Computed values

Task: estimate the vdW-DF2 result for Hf(NEt2)4 adsorbed on bare Mo(110) (molecularly adsorbed at 0.65 per nm²).
Answer: shortest adsorbate–surface N–Mo distance 2.53 Å